Computed values

In7P2Sb5 [Cm], neutral indium vacancy defect (site 7 of 7), 42-atom cell / WC (remark: doubtful: the moment doesn't fit the electron count, so bands are partly filled on this k-mesh) / net spin moment of the cell 0.779 μB / largest spin moment on one atom 0.499 μB
Be3MgGe4P8 [C2] / r2SCAN / volume 19 Å³/atom
Al6Pt4Ca [P-6m2] / optB88-vdW / density of states within about 0.4 eV of the Fermi level 0.372 states/eV per atom
LaRhAsF [P4/nmm], (101) surface, 7.3 Å film / HSE06 / theoretical band gap 0.4 eV
(100)-oriented Ga2Pt2Ca surface [I4/mmm], 8.2 Å film / r2SCAN / mean distance to the nearest neighbour 2.614 Å / distance between the film's outermost nuclei 6.250 Å / shortest distance between two atoms 2.481 Å
Sn2BaGe2 [I4/mmm], barium-site cesium, 1 in 5 / PBEsol / substitution energy 1.2 eV
Sn2ZrHf2Se10 [P-3m1], neutral selenium antisite on the tin site, 45-atom cell / HSE06+D3(BJ) / theoretical widest gap near the Fermi level 1.156 eV / theoretical gap between filled and empty levels 1.156 eV
Mg2HgTe2Se [P3m1] / HSE06 / theoretical band gap 1.1 eV
Al3YO6, slab model of the (100) surface, about 10 Å thick (on the ordered crystal's own axes), with Lu for the outermost Al / MS1 / ionization potential 2.0 eV
(11-20)-oriented ZnCu2PdY4 surface [R-3m], 9.8 Å film / PBEsol / surface energy 1.2 J/m2
BaTeSe2 [C2/c], (001) surface, 10.8 Å film / HSE06 / theoretical smallest direct gap 1.349 eV
(010)-oriented CoPTe surface [P21/c], 5.8 Å film / r2SCAN / ionization potential 5.0 eV
tetragonal GaAgS2, silver-site copper, 1 in 8 / SevenNet-l3i5 (machine-learned potential) / substitution energy 0.0 eV
NiBe6O8 [Fm-3m] / PBEsol / formation energy -2.0 eV/atom
VCs2F6 [Fm-3m], vanadium-site iron, 1 in 4 / r2SCAN (remark: doubtful: the run may have ended in a false, metastable or unconverged electronic or spin state) / substitution energy 2.9 eV
(0001)-oriented IrSr6Ba8 surface [R-3], 14.1 Å film / r2SCAN / mean distance to the nearest neighbour 3.708 Å / distance between the film's outermost nuclei 10.73 Å / shortest distance between two atoms 2.992 Å
HfTiSi2 [C2] / r2SCAN / density 7.374 g/cm³ / mean distance to the nearest neighbour 2.512 Å / mean distance from Ti to its 7 nearest neighbours 2.693 Å / mean distance from Hf to its 7 nearest neighbours 2.700 Å
PdK2F6 [P-3m1], palladium-site nickel, 1 in 6 / PBEsol / substitution energy -0.8 eV
Pt12HfIn7 [P3m1], middle pair / r²SCAN+D3(BJ)-ATM+SOC / density of states within about 0.4 eV of the Fermi level 0.245 states/eV per atom
Sn4Pb2CaBaO12 [P4/mmm] / r2SCAN (remark: doubtful: the cell and its end members may not have kept one structure) / energy of mixing from BaPbSn2O6 and CaPbSn2O6 in the P4/mmm structure 3.678 meV/atom
Al3CuCo2 [P4/mmm], copper-site cadmium, 1 in 4 / r2SCAN / density of states within about 0.4 eV of the Fermi level 0.417 states/eV per atom
BiNiTe [Pmn21] / PBEsol / bulk modulus 87 GPa
NiCo3W3NbGe4 [Pm] / HSE06 / formation energy 0.0 eV/atom
ZnHg3S2Se2 [Cmm2], neutral sulfur vacancy defect, 32-atom cell / HSE06 / theoretical widest gap near the Fermi level 1.497 eV / theoretical gap between filled and empty levels 1.497 eV
(010)-oriented Mo3Ti surface [Cmmm], 11.2 Å film / HSE06 (remark: doubtful: it includes the strain energy of another functional's geometry) / surface energy 2.9 J/m2
TiVInC [P63mc] / HSE06 / density of states within about 0.4 eV of the Fermi level 0.398 states/eV per atom
La2ScAlO6 [R3], neutral Al-on-La antisite (site 2 of 2), 30-atom cell / r2SCAN / mean outward shift of the defect site's first shell of neighbours -0.450 Å / largest shift of a host atom 1.118 Å
Ag2AuPt [Pmm2], silver-site zinc (next to 6 Ag, 4 Au and 2 Pt), 1 in 16 / r2SCAN / lattice constant a 2.837 Å / lattice constant b 4.092 Å / lattice constant c 5.719 Å / mean distance from the doped site to its 12 nearest neighbours 2.838 Å / change in volume per atom -0.590 %
C [R-3m], silicon substitutional (site 1 of 2), 1 in 64 / LDA (remark: doubtful) / theoretical gap between filled and empty levels 0.047 eV
InBP2 [P3m1], indium-site gallium (site 1 of 2), 1 in 8 / TASK / density of states within about 0.4 eV of the Fermi level 0.058 states/eV per atom
Sn4Ag3 [P-1] / LDA / density of states within about 0.4 eV of the Fermi level 0.380 states/eV per atom
Hg7STe6 [I-4m2], mercury-site antimony (site 4 of 4), 1 in 14 / LDA / theoretical gap between filled and empty levels 0.000 eV